First-principles data

| compound | space group | case | theory | remark | result |
|---|---|---|---|---|---|
| 4H-silicon carbide | P63mc | Ge-for-Si substitution, most stable geometry for each charge state | HSE | not checked against measurements | lowest principal value of the force dipole tensor at defect charge q = 0 (positive when it dilates the crystal) 4.2 eV; intermediate principal elastic dipole component, charge 0 (sign convention: positive = expansive) 4.3 eV; largest eigenvalue of the defect force-dipole tensor at charge 0 (positive when the defect expands the lattice) 4.3 eV |
| amorphous SiO2 with 4.1 OH per 100 Å² of surface | - | reaction O-H* + Hf(NEtMe)4 → O-Hf(NEtMe)3* + HNEtMe (Hf(NEtMe)4 = tetrakis(ethylmethylamido)hafnium) at a full inhibitor layer of acetic acid (bound by AcOH + OH* → C2H3O2* + H2O; 3.4 per nm²), less one molecule per cell,, 1.45 nm² surface unit cell | HSE06-D3(BJ)//r²SCAN+rVV10 | not checked against measurements; one patch of a glass that a learned potential made; the separated products may be too high; the slab has a lower form | overall reaction energy, separated reactants to separated products -1.55 eV |
| Zn at the coincidence interface of Ru(0001) with bcc Ta(110) | - | one solute atom per 0.76 nm², matched at 6:5 surface cells, rotated by 19.5°, Ta strained by 0.2% and -1.8% | RPBE | not checked against measurements; an idealized interface, with no sites tried inside the Ta | segregation energy at the most stable site, relative to a substitutional site in bulk Ru (negative = favorable segregation) -0.36 eV |
| monoclinic hafnium oxide | P21/c | C-for-O substitution neighboring a C-for-O substitution, charge +2, at a 3-fold site of O, C1 symmetry, local vibrational mode: the only one, mainly a stretch of C-C | RPBE at r²SCAN's lattice | its lab check passed, but had no case like this | ν_harm 1866 1/cm |
| amorphous InGaZnO4 cooled from the melt at 3 K/ps | - | Ga atom (bonded to 5 O; 3.26 Å from the defect) at an O vacancy holding two H (charge 0; as two H on metals; the missing O was bonded to 2 In, 1 Ga and 1 Zn; nearest metals Ga at 1.7 Å, Zn at 2.0 Å, In at 2.2 Å, In at 2.6 Å and Zn at 3.3 Å) | r²SCAN | such values missed their lab check; a learned potential made the glass | ⁷¹Ga quadrupole coupling C_Q (eQV_zz/h) 15.6 MHz; quadrupolar asymmetry 0.56 |
| gaseous SiH2(OSiH3) | - | name: dihydrido(siloxo)silicon | ωB97X-D3(BJ) | - | Hirshfeld charge on the central silicon 0.31 e; Hirshfeld charge on each terminal H atom bonded to the central Si -0.07 e; Hirshfeld charge on the siloxo ligand -0.17 e; Hirshfeld spin population on the central Si atom 0.78; Hirshfeld atomic spin population of each lone hydrogen atom on the central silicon 0.06; Hirshfeld spin population on the siloxo ligand 0.10 |
| interstitial Co atom in porous organosilicate glass (SiCOH) with two methyls per three Si atoms | - | charge state -1, EF at midgap, averaged over the lowest-energy site of each cell | DD-PBE0 on r²SCAN geometries | not checked against measurements; the glass is a bond-switching model | solution energy relative to a free Co atom 3.04 eV |
| clean (0001) facet of Ru | - | reaction Hf(NMe2)4 → Hf(NMe2)3* + NMe2* (Hf(NMe2)4 = tetrakis(dimethylamido)hafnium) at a full inhibitor layer of pivalic acid (bound by tBuCOOH → C5H9O2* + ½ H2; 3.8 per nm²), 10 Pa gas pressure, 1.57 nm² cell | transition-state theory on rev-vdW-DF2//r²SCAN+rVV10 | not checked against measurements; from a constrained structure, not a true saddle; with estimated vibrations | common logarithm of the forward reaction rate coefficient (per second, from the adsorbed state) at 250 °C -44.1 |